Computed values

α-cristobalite SiO2(101) surface with 4.9 single silanol groups/nm², reaction O-WF5* + H → O-WF4* + HF (ligand's removal by a hydrogen atom; following O-H* + WF6 → O-WF5* + HF; the grafted W is bonded to one O of the surface), 1.63 nm² cell
functional: r2SCAN+rVV10
remark: not checked against measurements
forward barrier from the adsorbed state: 0.35 eV
barrier height measured from the separated reactants: 0.32 eV
reverse activation energy relative to the adsorbed products: 1.39 eV

F-terminated Si0.5Ge0.5(100)-(2×1) surface with one F per dimer atom, etch step (*Ge)2(*SiF)GeF + HF(g) → (*Ge)(*SiF)GeF2 + *GeH (HF breaking the Ge-Ge back bond), 1.22 nm² cell
functional: rev-vdW-DF2//r2SCAN+rVV10
remark: r2SCAN+rVV10 missed its lab check on barriers; one random arrangement of the alloy
activation energy E_a, referenced to the adsorbed state: 1.61 eV
E_TS − E_separated reactants: 1.11 eV
activation barrier in the reverse direction: 0.98 eV

AlN(0001) with a mixed 3:1 NH2:NH3 termination, one group on every top Al atom, reaction N-H* + Mo(NtBu)2(NMe2)2 → N-Mo(NtBu)2(NMe2)* + HNMe2 (Mo(NtBu)2(NMe2)2 = bis(tert-butylimido)bis(dimethylamido)molybdenum), 1.00 nm² cell
functional: rev-vdW-DF2//r2SCAN+rVV10
remark: r2SCAN+rVV10 missed its lab check on barriers; a lower path may exist; crowded by its periodic images; the polar slab has an unscreened field
activation energy E_a referenced to the adsorbed state: 1.35 eV

Si(100)-(2×1), with one H on each dimer atom, reaction Ge2H6 → GeH2(GeH3)* + H* (opening one of the surface's Si-Si bonds), 1.18 nm² cell
functional: rev-vdW-DF2//r2SCAN+rVV10
remark: r2SCAN+rVV10 missed its lab check on barriers
activation energy E_a referenced to the adsorbed state: 2.09 eV
energy of the transition state with respect to the separated reactants: 1.75 eV

clean Ge(001)-(2×1), reaction SiHCl3(g) → SiCl3* + H* (dissociative adsorption) at neighbouring atoms of two dimers in one row (bare Ge and bare Ge), 2.56 nm² cell
functional: HSE06-D3(BJ)//r2SCAN+rVV10
remark: r2SCAN+rVV10 missed its lab check on barriers
E_a (relative to the adsorbed state): 0.48 eV
E_TS − E(separated reactants): -0.12 eV
ΔE‡_rev: 1.58 eV
overall reaction barrier, maximum energy rise from any state to a subsequent state: 0.48 eV

a-Si3N4 slab terminated by NH2 (4.3 nm⁻²) and NH (4.3 nm⁻²), reaction NH2* + HCOOH → O2CH* + NH3, 1.16 nm² cell
functional: ωB97M-V//r2SCAN+rVV10
remark: r2SCAN+rVV10 missed its lab check on barriers; its edge-sharing tetrahedra may be unusually reactive; one patch of a glass that a learned potential made; the slab has a lower form
activation energy E_a referenced to the adsorbed state: 0.86 eV
energy of the transition state with respect to the separated reactants: -0.05 eV

TiN(111) with a full monolayer of O at the next-layer N lattice sites and 1/3 ML H bonded to O, reaction O-H* + AlMe3 → O-AlMe2* + CH4 (AlMe3 = trimethylaluminium), 0.93 nm² cell
functional: optB88-vdW//r2SCAN+rVV10
remark: r2SCAN+rVV10 missed its lab check on barriers
activation energy E_a referenced to the adsorbed state: 0.20 eV
energy of the transition state with respect to the separated reactants: -1.41 eV

clean Cu(111), reaction BuPO3H2 → O2P(OH)Bu* + H* (by O-H scission; BuPO3H2 = butylphosphonic acid), 1.48 nm² cell
functional: rev-vdW-DF2//r2SCAN+rVV10
remark: r2SCAN+rVV10 missed its lab check on barriers
activation energy E_a referenced to the adsorbed state: 0.70 eV
energy of the transition state with respect to the separated reactants: -0.33 eV

otherwise clean Si(001)-2×1 with one Sb atom at the other end of the first atom's dimer, reaction Cl* + H* → HCl(g) (recombinative desorption) at neighbouring atoms of two dimers in one row (Si-Cl and Si-H), 2.36 nm² cell
functional: RPBE//r2SCAN+rVV10
remark: r2SCAN+rVV10 missed its lab check on barriers; the saddle may be that of another motion
activation energy: 2.37 eV
reverse reaction barrier measured from an intermediate: 0.03 eV
max(E_j − E_i) over all states i and later states j of the reaction path, including the desorbed state: 2.39 eV

hydroxylated α-Al2O3(0001), with 15.3 bridging OH per nm², reaction O-H* + O-Co(C5H5)* → (O)2Co* + CpH (later ligand exchange; following O-H* + CoCp2 → O-Co(C5H5)* + CpH; the grafted Co is bonded to one O and two OH of the surface), 1.37 nm² cell
functional: HSE06-D3(BJ)//r2SCAN+rVV10
remark: r2SCAN+rVV10 missed its lab check on barriers; a spin crossing wasn't calculated; the reference surface isn't in its lowest form; the surface rearranged as it relaxed
E_a from the start of the path: 1.53 eV
reverse activation energy from the adsorbed products: 0.35 eV
max(E_j − E_i) over all states i and later states j of the reaction path, including the desorbed state: 2.55 eV